With r2SCAN-D4/SMD//B3LYP-D4, we obtain for the aqueous cleavage of the Si-Si bond of Si(OH)3-SiH2BH3⁻ (a cluster model of boron-doped silicon) by water (3 further explicit waters, in pure water, an alternative to the lowest path found, direct path with no adduct) (remark: this method missed its lab check) a Gibbs energy barrier at 25 °C (largest rise from the reactants or any minimum reached first) of 151.5 kJ/mol.

With LC-ωPBE-D3(BJ)/SMD//B3LYP-D4, we obtain for the aqueous cleavage of the Ge-O bond of GeH(GeH3)2-OH (a cluster model of germanium) by OH⁻ (3 extra explicit H2O, [etchant] = 1 M, associative pathway) (remark: this method missed its lab check) a Gibbs energy barrier at 25 °C (largest rise from the reactants or any minimum reached first) of 40.3 kJ/mol and a log10 of the Eyring rate per bond in s⁻¹ (25 °C, 1 mol/L of etchant) of 5.7.

With ωB97M-V/SMD//B3LYP-D4, we obtain for breaking of the Si-Si bond in the anionic cluster Si(OH)3-SiH2BH3⁻ by OH⁻ in water (B-doped silicon modelled as a cluster) (3 additional explicit waters, etchant concentration 1 mol/L, associative mechanism, alternative to the lowest-energy path located) (remark: this method missed its lab check; continuum solvation is poor at so high a charge) a Gibbs energy barrier at 25 °C (largest rise from the reactants or any minimum reached first) of 85.1 kJ/mol.

With ωB97M-V/SMD//B3LYP-D4, we obtain for the aqueous cleavage of the Si-N bond of Si(NH2)3-NH2 (a cluster model of silicon nitride) by HF2⁻ (6 further explicit waters, etchant at 1 mol/L, an alternative to the lowest path found, associative path) (remark: this method missed its lab check; ωB97M-V's Si-N barriers are far below those from measured etch rates) a Gibbs energy barrier at 25 °C (largest rise from the reactants or any minimum reached first) of 22.7 kJ/mol.

Calculations on the aqueous cleavage of the Ge-N bond of GeF3-NHGe(OH)3 (a cluster model of the oxidised surface of a nitride of Ge) by water (3 further explicit waters, in pure water, associative path) with ωB97M-V/C-PCM//B3LYP-D4 (remark: this method missed its lab check) yield a Gibbs energy barrier at 25 °C (largest rise from the reactants or any minimum reached first) of 29.4 kJ/mol and a log10 of the Eyring rate per bond in s⁻¹ (25 °C, in pure water) of 7.6.

With r2SCAN-D4/SMD//B3LYP-D4, we obtain for the aqueous cleavage of the Zr-O bond of Zr(OH)3-OSi(OH)3 (a cluster model of a silicate of Zr) by HF with H3O⁺ (3 further explicit waters, etchant at 1 mol/L, its parts already together, a path on which the metal first binds the new group) (remark: this method missed its lab check; the metal has fewer neighbors than in many solids, so may react far more easily than its film; the metal may hold too few waters; ωB97M-V's barriers on metals are below measured ones; forms with a further bridge, which can be much lower, were left out) a Gibbs energy barrier at 25 °C (largest rise from the reactants or any minimum reached first) of 52.5 kJ/mol and a log10 of the Eyring rate per bond in s⁻¹ (25 °C, 1 mol/L of preassociated etchant) of 3.6.

With ωB97M-V/SMD//B3LYP-D4, we obtain for aqueous-phase silicon–nitrogen bond hydrolysis assisted by H3PO4 in silicon nitride modeled as the Si(NH2)3-N(SiH3)2 cluster (3 additional explicit waters, etchant concentration 1 mol/L, associative mechanism, alternative to the lowest-energy path located) (remark: this method missed its lab check; ωB97M-V's Si-N barriers are far below those from measured etch rates) a Gibbs energy barrier at 25 °C (largest rise from the reactants or any minimum reached first) of 62.4 kJ/mol.

With ωB97M-V/SMD//B3LYP-D4, we obtain for aqueous-phase scission of the tantalum–oxygen bond in TaO(OH)2-OTaO(OH)2 (a molecular model for Ta2O5) by the HF2⁻ ion (1 extra explicit water, etchant concentration 1 mol dm⁻³, route on which the metal binds the new group first) (remark: this method missed its lab check; the metal has fewer neighbors than in many solids, so may react far more easily than its film; the metal may hold too few waters; with so few waters the barrier may be far off; ωB97M-V's barriers on metals are below measured ones; forms with a further bridge, which can be much lower, were left out) a Gibbs energy barrier at 25 °C (largest rise from the reactants or any minimum reached first) of 60.5 kJ/mol and a log10 of the Eyring rate per bond in s⁻¹ (25 °C, 1 mol/L of etchant) of 2.2.

Calculations on the aqueous-phase reaction of H2O with SiH(SiH3)2-SiH3 (Si cluster model) that breaks the Si-Si bond (alt. to lowest path found, associative mechanism, pure H₂O, 4 additional explicit H₂O) with r2SCAN-D4/SMD//B3LYP-D4 (remark: this method missed its lab check) yield a Gibbs energy barrier at 25 °C (largest rise from the reactants or any minimum reached first) of 142.5 kJ/mol.

With ωB97M-V/C-PCM//B3LYP-D4, we obtain for aqueous-phase rupture of the Ti–N linkage in TiF3-NHTi(OH)3, a molecular model of surface-oxidised titanium nitride, by H2O2 whose O–O bond stays unbroken (3 additional explicit water molecules, 1 M etchant, pathway in which the metal first binds the incoming group) (remark: this method missed its lab check; the metal has fewer neighbors than in many solids, so may react far more easily than its film; the metal may hold too few waters; ωB97M-V's barriers on metals are below measured ones; forms with a further bridge, which can be much lower, were left out) a Gibbs energy barrier at 25 °C (largest rise from the reactants or any minimum reached first) of 31.2 kJ/mol and a log10 of the Eyring rate per bond in s⁻¹ (25 °C, 1 mol/L of etchant) of 7.3.

With PBE0-D3(BJ)/SMD//B3LYP-D4, we obtain for the aqueous cleavage of the Si-Ge bond of SiH2(GeH3)-GeH3 (a cluster model of SiGe) by HF (6 further explicit waters, etchant at 1 mol/L, associative path) (remark: this method missed its lab check; rough, as its top isn't a saddle; ωB97M-V's barriers for Ge and SiGe are far above those from measured etch rates) a Gibbs energy barrier at 25 °C (largest rise from the reactants or any minimum reached first) of 98.3 kJ/mol and a log10 of the Eyring rate per bond in s⁻¹ (25 °C, 1 mol/L of etchant) of -4.4.

Calculations on the aqueous cleavage of the Si-O bond of Si(CH=CH2)(CH3)2-OSiH3 (a cluster model of a silylated oxide or low-k film) by acid hydrolysis with H3O⁺ (3 additional explicit water molecules, 1 M etchant, direct pathway without adduct formation) with ωB97M-V/C-PCM//B3LYP-D4 (remark: this method missed its lab check; probably too high, as the hydronium must stay beside the bond) yield a Gibbs energy barrier at 25 °C (largest rise from the reactants or any minimum reached first) of 99.8 kJ/mol and a log10 of the Eyring rate per bond in s⁻¹ (25 °C, 1 mol/L of etchant) of -4.7.

Calculations on aqueous-phase scission of the silicon–oxygen bond in Si(OSiH3)2(OH)-OSiH3 (a molecular model for SiO2) by the NH2O⁻ ion (3 additional explicit waters, etchant concentration 1 mol/L, associative mechanism, alternative to the lowest-energy path located) with PBE0-D3(BJ)/SMD//B3LYP-D4 (remark: this method missed its lab check) yield a Gibbs energy barrier at 25 °C (largest rise from the reactants or any minimum reached first) of 88.5 kJ/mol.

Calculations on the aqueous SiH(SiH3)(OH)-H + HF2⁻ reaction (Si-H cleavage, Si cluster model) (3 extra explicit H2O, [etchant] = 1 M, associative pathway) with LC-ωPBE-D3(BJ)/SMD//B3LYP-D4 (remark: this method missed its lab check) yield a Gibbs energy barrier at 25 °C (largest rise from the reactants or any minimum reached first) of 61.0 kJ/mol and a log10 of the Eyring rate per bond in s⁻¹ (25 °C, 1 mol/L of etchant) of 2.1.

With DLPNO-CCSD(T)/CBS//B3LYP-D4 plus ωB97M-V/SMD solvation, we obtain for Si–C bond cleavage in the low-k organosilicate cluster model Si(OH)2F–CH3 by two HF molecules in aqueous solution (associative route in 1 M pre-associated etchant with 3 extra explicit solvent waters, an alternative to the lowest-lying route located) (remark: this method missed its lab check) a Gibbs energy barrier at 25 °C (largest rise from the reactants or any minimum reached first) of 162.6 kJ/mol.

With ωB97M-V/C-PCM//B3LYP-D4, we obtain for H2O2/F⁻-mediated oxidation of the Ge-Ge bond of GeH(GeH3)2-GeH3 (cluster model for Ge) in water (extra explicit H2O: 3, etchant: 1 M and preassociated, oxidation: single-step) (remark: this method missed its lab check; ωB97M-V's barriers for Ge and SiGe are far above those from measured etch rates) a Gibbs energy barrier at 25 °C (largest rise from the reactants or any minimum reached first) of 158.8 kJ/mol and a log10 of the Eyring rate per bond in s⁻¹ (25 °C, 1 mol/L of preassociated etchant) of -15.0.